{"formula": "PdHCl6", "sg": "C2/m", "xc": "r²SCAN+D3(BJ)", "formation energy from the elements [eV/atom]": -0.37}
{"formula": "bismuth indate (BiInO3)", "sg": "Pcca, No. 54", "xc": "LDA", "remark": "doubtful: it includes the strain energy of another functional's geometry", "formation energy from the elements [eV/atom]": -1.61}
{"formula": "Ag2GeS2Te", "sg": "Cmc21, No. 36", "xc": "r²SCAN", "formation energy from the elements [eV/atom]": -0.22}
{"formula": "RbFeCl3", "sg": "Pm-3m, No. 221", "xc": "revTPSS", "remark": "doubtful: it includes the strain energy of another functional's geometry", "formation energy from the elements [eV/atom]": -1.21}